{"formula": "amorphous HfO2 on monolayer WS2", "case": "O atom (bonded to 2 Hf at 1.94 to 1.99 Å with an angle of 107°; 2.5 Å from the defect's centre; 1.1 Å into the amorphous HfO2 from the interface) at an O vacancy (charge 0; 3.2 Å into the amorphous HfO2 from the interface) in a stack", "xc": "HSE06 ΔSCF on HSE06+D3(BJ) geometries", "remark": "atoms' shifts narrowly missed their lab check; one small model of the interface", "ΔEB(O 1s) relative to the same atom in the defect-free system [eV]": -0.01}
{"formula": "amorphous In-Ga oxide (In:Ga = 1:1)", "case": "O atom (bonded to 2 In and 1 Ga; 3.34 Å from the defect) (the lower in shift of 2 such) at an O vacancy with one H 3.4 Å away (charge -1; as H on metal; the missing O was bonded to 3 In and 1 Ga; the metals nearest to the vacant site are In at 1.5 Å, In at 2.0 Å, Ga at 2.2 Å, In at 3.3 Å and Ga at 3.6 Å)", "xc": "r²SCAN", "remark": "not checked against measurements; a learned potential made the glass; metals trap two of the electrons, and in HSE06 such forms are almost never as stable as charge +1; without the cell's charged background, about 0.2 eV higher per unit of positive charge; with the core hole its sign may differ", "initial-state O 1s binding energy relative to the average for oxygen in the defect-free film [eV]": -0.15, "O 1s BE shift (initial state only, same atom, defective minus pristine) [eV]": -0.34}
{"formula": "clean (010) face of orthorhombic NiSi (Pnma, shortest axis b)", "case": "intact adsorbed Ni(CO)4, coverage 0.89 per nm²", "xc": "r2SCAN on r2SCAN+rVV10 geometries", "remark": "the thin slab distorts; the surface is metastable, as it has a lower form; partly dissociated, with a bond stretched by over 18%; at best metastable, as a reacted form is lower", "Φ (with adsorbate) [eV]": 4.98}
{"formula": "interstitial Sb atom in sp²-bonded a-BN", "case": "mean over cells' lowest sites", "xc": "r2SCAN+rVV10 on r2SCAN geometries", "remark": "not checked against measurements; the glass is a bond-switching model; the guest binds to a flaw of the glass in some cells; an electronic state is unsure", "(0/-1) thermodynamic transition level above the valence band edge [eV]": 1.54}
{"formula": "monoclinic zirconium(IV) oxide", "case": "substitutional Te impurity at the O site, charge -1, spin 1/2, on the O site with 3 Zr at a mean 2.09 Å, about C1 symmetry, nucleus: Zr with 7 O at 2.04 to 2.39 Å and 1 Te at 3.41 Å, 4.12 Å from the atom with the most spin", "xc": "HSE", "remark": "hardly checked against measurements for such a metal; much of the isotropic part may be the PAW potential's error; the isotropic part is numerically unsure by about 3 MHz; the orbital term is left out, and may be large; the isotropic part lacks core polarization", "smallest-magnitude principal value of the ⁹¹Zr hyperfine tensor [MHz]": 1.39, "A(⁹¹Zr) principal value (middle in magnitude) [MHz]": 2.87, "⁹¹Zr principal hyperfine coupling constant of largest magnitude [MHz]": 4.49}
{"formula": "quartz (silicon(IV) oxide)", "sg": "No. 154", "case": "complex formed by a substitutional Ge impurity at the Si site and a substitutional Mg impurity at the Si site, charge -1, spin 1/2, about C1 symmetry, nucleus: Si with 4 O at 1.61 to 1.63 Å, 3.76 Å from the atom with the most spin", "xc": "r2SCAN on HSE06 geometries", "remark": "HSE06, which gave the structure, may spread the hole too far; the isotropic part lacks core polarization", "²⁹Si Fermi contact term [MHz]": 20.5, "anisotropic ²⁹Si hyperfine constant b (A∥ = a + 2b) [MHz]": -1.33}
{"formula": "GaN (gallium mononitride)", "case": "complex formed by a substitutional In impurity at the Ga site and a N vacancy, in its lowest form at each charge", "xc": "HSE", "remark": "a charge isn't stable at this strain; not checked against measurements", "variation in defect formation energy with Fermi level at the top of the valence band, charge state +2, isotropic volume change of -1.5% [meV]": 192, "ΔE_form (-2% biaxial strain, (001) plane, q = +2, EF at VBM) [meV]": 461, "change in defect formation energy at -1% strain under uniaxial stress along [100] for charge state +2, most favorable orientation, Fermi level at the VBM [meV]": 142}
{"formula": "α-aluminum(III) oxide", "case": "complex formed by a substitutional F impurity at the O site and a substitutional Y impurity at the Al site, in its lowest form at each charge", "xc": "HSE", "remark": "not checked against measurements", "variation in defect formation energy with Fermi level at the top of the valence band, charge state +1, isotropic volume change of -1.5% [meV]": 344, "variation in defect formation energy with Fermi level at the top of the valence band, charge state +1, isotropic volume change of +1.5% [meV]": -339, "ΔE_form (-2% biaxial strain, (001) plane, q = +1, EF at VBM) [meV]": 984, "ΔE_form (+2% biaxial strain, (001) plane, q = +1, EF at VBM) [meV]": -740, "change in defect formation energy at -1% strain under uniaxial stress along [100] for charge state +1, most favorable orientation, Fermi level at the VBM [meV]": 152, "change in defect formation energy at +1% strain under uniaxial stress along [100] for charge state +1, most favorable orientation, Fermi level at the VBM [meV]": -150}
{"formula": "monoclinic HfO2(001) on amorphous SiO2", "case": "Hf atom (bonded to 5 O at 2.00 to 2.63 Å and 1 Hf at 3.24 Å; 1.7 Å from the defect's centre; 1.1 Å into the monoclinic HfO2 from the interface) at an O vacancy (charge 0; 0.7 Å into the monoclinic HfO2 from the interface) in a stack", "xc": "HSE", "remark": "one small model of the interface", "IAO atomic charge of hafnium in the electronic ground state [e]": 1.27}
{"formula": "clean m-HfO2(-111)", "case": "reaction SiH4 → SiH3* + H* (dissociative adsorption), 1.31 nm² cell", "xc": "r2SCAN+rVV10", "energy of the slab's highest occupied state with respect to vacuum prior to reaction [eV]": -6.86, "slab LUMO energy relative to vacuum before the reaction step [eV]": -2.34, "μz(TS) − μz(initial surface) per cell with z pointing out of the surface [e Å]": -0.16}
{"formula": "a-InGaZnO4 surface at a coverage of 6.9 OH/nm²", "case": "band of the antisymmetric C-H stretch of CH3 bonded to Sn (4 modes per cell) at the reacting site after the step O-SnMe3* + H2O → O-SnMe2(OH)* + CH4 (earlier: SnMe4 binds at O-H and loses Me as CH4), 1.2 nm² cell", "xc": "r2SCAN+rVV10", "remark": "one small patch, and a learned potential made the glass; the product may have lower forms", "mean length of the bonds involved in the stretch [Å]": 1.091, "Cartesian interatomic force constant along the bond [eV/Å²]": 31.1}
{"formula": "a-In–Ga–Zn–O with cation ratio In:Ga:Zn = 1:4:1", "case": "Ga atom (bonded to 4 O at 1.82 to 1.86 Å) (the 2nd highest in coupling of 3 such), defect-free, quenched sample 5", "xc": "HSE06 on r2SCAN geometries", "remark": "such values missed their lab check; a learned potential made the glass", "quadrupole interaction constant C_Q of the ⁷¹Ga nucleus [MHz]": 13.5}